A Si atom (bonded to 4 O at 1.60 to 1.63 Å; 2.4 Å into the amorphous SiO2 from the interface) in a stack of SiO2/Si(110) system with nitrogen incorporation was studied in HSE06 ΔSCF (remark: atoms' shifts narrowly missed their lab check; one small model of the interface; the frozen core made Si's shifts 12% too large in test molecules; includes this model's interface dipole), where its Si 2p BE shift (reference: mean Si⁰ peak position inside the Si layer) equals 3.46 eV.